Simulation summary

Formula, System, Theory, Remark, Result
ferroelectric Pca2_1 Hf0.5Zr0.5O2(001) film sandwiched between Mo(110) electrodes under short-circuit conditions, "8 cation planes thick, ordered alloy, bcc Mo strained to fit the film, abrupt single-domain model, polarization counted from cubic fluorite, with 1/2 H added for each outermost cation at its top interface, polarized away from the top interface, planes counted from the interface that the polarization points away from", r²SCAN+rVV10, not checked against measurements, out-of-plane polar cation–anion displacement in cation layer 2 0.27 Å; out-of-plane polar cation–anion displacement in cation layer 3 0.28 Å; out-of-plane polar cation–anion displacement in cation layer 4 0.29 Å; out-of-plane polar cation–anion displacement in cation layer 5 0.29 Å; out-of-plane polar cation–anion displacement in cation layer 6 0.29 Å; out-of-plane polar cation–anion displacement in cation layer 7 0.29 Å
reaction Hacac* → acac* + H* on Co/Si-terminated CoSi(100), "Hacac: acetylacetone (enol), acac: acetylacetonate", RPBE//rev-vdW-DF2, -, activation barrier relative to the adsorbed reactant 0.63 eV; energy of the activated complex relative to the reactant in the gas phase 0.53 eV
pair of neutral He and S atoms in vacuum, "lowest-energy state found, with respect to the isolated atoms", scalar-relativistic CCSD(T), not checked against measurements, pair interaction energy at an interatomic distance of 2 Å 0.582 eV; pair interaction energy at an interatomic distance of 2.2 Å 0.286 eV; pair interaction energy at an interatomic distance of 2.4 Å 0.134 eV; pair interaction energy at an interatomic distance of 2.6 Å 0.058 eV; pair interaction energy at an interatomic distance of 2.8 Å 0.022 eV
"polar orthorhombic (Pca2_1) Hf0.5Zr0.5O2, Al on 6.25% of cation sites, Ge on 3.12% of cation sites, compensating O vacancies on 1.56% of O sites", "zero stress, single Zr15Hf14Al2GeO63 SQS, single domain, axis 1 ∥ long axis, axis 3 ∥ P (fluorite reference)", r²SCAN+rVV10, not checked against measurements, elastic constant C44 73 GPa; elastic constant C55 43 GPa; elastic constant C66 94 GPa
gas-phase protolysis NiCp2 + HI → NiCpI + CpH, -, transition-state theory with Eckart tunneling on PBE0-D3(BJ)//ωB97X-D3(BJ), the same calculation in ωB97M-V missed its lab check on rates, log10 of the bimolecular rate constant in cm³/(molecule·s) at 100 °C (high-pressure limit) -20.4; log10 of the bimolecular rate constant in cm³/(molecule·s) at 200 °C (high-pressure limit) -18.7; log10 of the bimolecular rate constant in cm³/(molecule·s) at 300 °C (high-pressure limit) -17.7; log10 of the bimolecular rate constant in cm³/(molecule·s) at 400 °C (high-pressure limit) -16.9
Si, "point defect Rh(Si), charge 0, spin 1/2, about C3v symmetry, nucleus: Rh with 4 Si at 2.30 to 2.34 Å, part of the defect, 2.34 Å from the atom with the most spin", DD-PBE0 on HSE06 geometries, sensitive to the k-mesh, spin density integrated over the atom's Voronoi cell 0.215 electrons
CHOH* → HCO* + H* on the Si-terminated Mo3Si(110) surface, -, r²SCAN+rVV10//rev-vdW-DF2, the same calculation in rev-vdW-DF2 missed its lab check, activation barrier relative to the adsorbed reactant 0.74 eV
baddeleyite-type HfO2, "point defect Mn(i), in the energetically most favorable arrangement on its migration route", DFT-r2SCAN, the supercell may bias an open shell's anisotropy; not checked against measurements, "lowest eigenvalue of the elastic dipole tensor in charge state +2, with the Fermi level at the VBM (positive for lattice expansion) 4.0 eV; middle eigenvalue of the elastic dipole tensor, charge state +2, EF at the valence band maximum (positive for lattice expansion) 9.5 eV; maximum principal elastic dipole, charge +2, EF − E_VBM = 0 (positive for expansion) 14.8 eV"
gas-phase reaction IrF2 → IrF + F, -, a collision-limit estimate on ωB97M(2)//PBE0-D3(BJ), not checked against measurements; spin-orbit coupling is treated only roughly, log10 of the upper-bound first-order rate constant (s⁻¹) in the high-pressure limit at 200 °C -37.8; log10 of the upper-bound first-order rate constant (s⁻¹) in the high-pressure limit at 300 °C -28.3; log10 of the upper-bound first-order rate constant (s⁻¹) in the high-pressure limit at 400 °C -21.6
unsupported 5-cation-layer ZrO2 (101) slab cleaved from the tetragonal P42/nmc phase, "Miller indices refer to a 3.6 × 3.6 × 5.2 Å cell, 4 O per 45 Å² cell on each surface replaced by 2 F each", LDA on r²SCAN+rVV10 geometries, not checked against measurements, parent bulk phase energy with the monoclinic (P21/c) bulk set to zero 54.7 meV per cation
polar o-HfO2 with 6.25% of the cations replaced by Nd and 1.56% of the O sites left vacant as compensation, "(001) film with εxx = εyy = +2% in the film plane, one quasirandom Hf30Nd2O63 supercell, monodomain, index 1 for the long axis, index 3 for the polarization direction relative to fluorite", DFT-PBEsol, not checked against measurements, elastic constant C44 80 GPa; elastic constant C55 57 GPa; elastic constant C66 94 GPa
one Cu atom on free-standing monolayer 1H-MoS2 with a vacancy of one Mo and three of its S neighbours (cut from the upper face), -, RPBE on r²SCAN+rVV10 geometries, the same calculation in r2SCAN+rVV10 missed its lab check, "binding energy at the global-minimum site with respect to the free atom, positive if bound 3.11 eV; ΔE_min (ref. adatom on pristine sheet) -2.33 eV"
tetragonal ZrO2 (P42/nmc) in which lanthanum takes 6.25% of the metal sites by successively filling neighboring metal planes normal to the polar phase's c axis and is compensated by vacancies at 1.56% of the oxygen positions, "supercell of Zr30La2O63, σij = 0 for all components", HSE06 on r²SCAN+rVV10 geometries, not checked against measurements, computed energy gap (counting any defect levels) 5.54 eV
"amorphous mixed oxide of indium, gallium and zinc in the atomic proportions 2:1:2", "O atom (bonded to 1 Ga and 3 Zn; 3.83 Å from the defect) at interstitial H (charge +1; as a hydroxyl; nearest metals Ga at 2.3 Å, Ga at 2.3 Å, Zn at 2.7 Å, In at 2.8 Å and Zn at 3.0 Å)", LAK on r²SCAN geometries, such values missed their lab check; a learned potential made the glass, nuclear quadrupole coupling constant C_Q of ¹⁷O -1.24 MHz
hexagonal BN, point defect Na(i), DD-RSH-CAM, a lower state may be missing; a further charge may be stable; this method missed its lab check, max. stable charge state q 1 e; lowest value of q among the stable charge states 0.00 e
anatase TiO2 with 1 Mg for Ti and 2 interstitial H in 8 formula units, "lowest arrangement found, stress-free, space group P1", r²SCAN+rVV10, not checked against measurements, shortest unit-cell edge 3.767 Å; intermediate unit-cell dimension 3.768 Å; length of the longest cell axis 9.629 Å; V per formula unit 34.17 Å^3; max. displacement from ideal site 0.57 Å